r2SCAN gives a La dopant on a Ba site in BaNi3 in #194 (substituted fraction x = 1/8) a density of states N(E) averaged over approximately E_F ± 0.4 eV of 0.969 states/eV per atom.

HSE06 predicts that a neutral Zr vacancy defect (site 2 of 2) in Zr3V2C5 in #12 (30 atoms per supercell) has a density of states N(E) averaged over approximately E_F ± 0.4 eV of 0.187 states/eV per atom.

r²SCAN+D3(BJ)-ATM predicts that a S dopant on an O site in La5Si3O in #69 (substituted fraction x = 1/4) (remark: doubtful: the cells may differ in a second way, such as a distortion that only some of them made, so their differences needn't come from the stated change) has a density of states N(E) averaged over approximately E_F ± 0.4 eV of 0.745 states/eV per atom.

r2SCAN predicts that Mn4AlC2As in #187 has a density of states N(E) averaged over approximately E_F ± 0.4 eV of 0.405 states/eV per atom, a spin polarization near the Fermi level of -22.41 % and a maximum local spin moment of 2.340 μB.

r2SCAN gives a Pd dopant on an Ag site (next to 10 Ag and 2 As) in Ag8As in #139 (substituted fraction x = 1/24) a density of states N(E) averaged over approximately E_F ± 0.4 eV of 0.294 states/eV per atom.

PBEsol+D3(BJ) predicts that B substituting for C (site 3 of 7) in SiC in Cm (14.3% B) has a density of states N(E) averaged over approximately E_F ± 0.4 eV of 0.136 states/eV per atom.

rMS-RPBEl predicts that RhPtCu6 in P4/mmm has a density of states N(E) averaged over approximately E_F ± 0.4 eV of 0.699 states/eV per atom.

r²SCAN+SOC predicts that NbWSi2C4 in P3m1 has a density of states N(E) averaged over approximately E_F ± 0.4 eV of 0.340 states/eV per atom.